At the PBEsol, with HSE06's band energies level, ScTeBr in Pmmn (carriers: electrons) shows a μ_e (best axis, full e–ph matrix elements) of 19 cm²/(V s), an electron weighted mobility μ_w (mobility × DOS mass^(3/2)) of 37 cm²/(V s), an electron momentum relaxation time of 9 fs, a magnitude of the thermoelectric power α for electron doping of 10¹⁸ cm⁻³ within that model of 530 μV/K, an acoustic-mode share of the resistance to electron transport, to the nearest 5 percent of 0.00 % and a HSE06 electron DOS effective mass of 1.86 m₀.
At the r²SCAN level, Hf5O2N5 in C2/m shows an average volume per atom of 11.6 A^3/atom.
According to HSE06+D3, WMo2Se2S4 in P3m1 has a net spin moment of 0.00 μB/atom.
According to r2SCAN, with independent particles, Ta2NiRu3Zn2 in Pn-3m has an Im(ñ) of the film at 365 nm of 3.42 and a film RI at 365 nm of 4.01.
According to r2SCAN+rVV10, the (101) surface of HgZn4Te5 in P21 has a surface formation energy of 0.35 J m⁻².
At the r²SCAN level, the (110) facet of HfZr2N4 in Imma (remark: may be polar) shows a surface formation energy of 2.19 J m⁻².
According to Boltzmann equation in PET-OMat, on a structure that the potential relaxed and DFT didn't, Ag4Ni2Te2O9 in Cm (temperature: 300) has an average lattice thermal conductivity at room temperature from the Boltzmann transport equation with a machine-learned potential of 0.99 W/m-K, a κ_L along the highest-κ_L direction (BTE, MLIP, 300 K) of 1.26 W/m-K, a LTC in the most thermally resistive direction at room temperature from the phonon Boltzmann equation with MLIP force constants of 0.59 W/m-K, a ratio of κ_L along the most conductive direction to that along the least conductive at room temperature (Boltzmann transport, ML interatomic potential) of 2.12, an average isotopically pure lattice thermal conductivity at room temperature (BTE, machine-learning potential) of 1.00 W/m-K and a mean relative phonon linewidth at room temperature (BTE, machine-learning potential) of 7.98 %.
At the r²SCAN level, CuBe2GaTe4 in I-4 shows a calculated E_g of 1.09 eV.
According to AMSET without the carriers' screening of phonons (r2SCAN's bands fitted to HSE06's, with spin-orbit coupling), Hg3ZnS4 in I-42m (temperature: 600, bands: hse06, carriers: electrons, doping: 19) has a Seebeck coefficient calculated with AMSET at 600 K and an electron concentration of 10¹⁹ cm⁻³ of -132 μV/K, a peak n-type thermoelectric power factor S²σ at 600 K from AMSET of 3.0 μW/(cm K²), an n-type PF_max at 600 K (AMSET, best axis) of 3.1 μW/(cm K²), a ratio of the maximum n-type power factor along the best axis to the worst-axis power factor at the same carrier concentration (AMSET, 600 K) of 1.1 and a zT_max (n-type, 600 K, assumed κ_lat) of 0.16.
At the r²SCAN level, Th3Ge2 in P4/mbm shows a calculated E_g of 0.00 eV.
At the r2SCAN+rVV10 level, Cs2InGaTe4 in Cc shows a modulus of rigidity of 7 GPa and an elastic modulus of 19 GPa.
At the r²SCAN level, the (11-26) facet of B5CN4 in R3m (remark: perhaps lowered by a distortion) shows a surface formation energy of 2.85 J m⁻².
According to HSEsol, AgAuICl in Cc has a calculated min. direct gap of 3.55 eV, a calculated electronic band gap E_g with SOC included of 2.93 eV, a ρ_calc of 6.25 g/cm³ and a formation energy with respect to competing phases of 45 meV atom⁻¹.
At the r²SCAN level, Fe5Co2Ni in I4/mmm shows a modulus of rigidity of 99 GPa and an elastic modulus of 254 GPa.
At the r²SCAN level, Sc3GeS2 in Immm shows a net spin moment of 0.00 μB/atom.
At the HSE06+D3 level, BeI2 in I41/acd shows a calculated min. direct gap of 4.70 eV, a calculated electronic band gap E_g with SOC included of 4.31 eV, a ρ_calc of 4.69 g/cm³ and a formation energy with respect to competing phases of -622 meV atom⁻¹. Experiment gives BeI2 (phase not stated) a density of 4.325 g/cm³.
At the r²SCAN level, delafossite AgAlO2 in R-3m shows a modulus of rigidity of 63 GPa and an elastic modulus of 169 GPa.
According to G₀W₀@r2SCAN, cubic BN has a calculated direct QP gap (G₀W₀+SOC) of 11.59 eV and a calculated E_g,dir − E_g (G0W0+SOC) of 4.98 eV.
At the r²SCAN level, TaO2F in P3_121 shows a net spin moment of 0.00 μB/atom.
At the HSE06 level, NbO2 in P2_1/c shows a calculated E_g of 1.18 eV. Experimentally, NbO2 (I41/a) has a band gap of 0.88 eV.
At the r²SCAN level, the (211) facet of Co5Ge2B in I4/mcm shows an E_vac − E_F of 4.54 eV.
At the r²SCAN level, the (101) facet of Li3InP2 in P4_2/nmc shows a surface formation energy of 0.45 J m⁻².
At the r²SCAN level, MgMoO4 in R-3c shows a modulus of rigidity of 33 GPa and an elastic modulus of 87 GPa.
At the an optimally tuned hybrid (PBE-based) level, MoO3 in R3c shows a tuned short-range Fock exchange fraction α of 17.8 % and a spread of the Wannier function used for tuning of 1.21 Å².